Simulation summary

- TiO2-terminated SrTiO3(001) (cubic perovskite type)/Cu(001) interface: r2SCAN+rVV10 with HSE06 band edges Schottky barrier to the conduction band 0.242 eV
- YTaO4(010) (M′-fergusonite type)/Mo(110) interface: r2SCAN+rVV10 with HSE06 band edges Schottky barrier to the conduction band 0.858 eV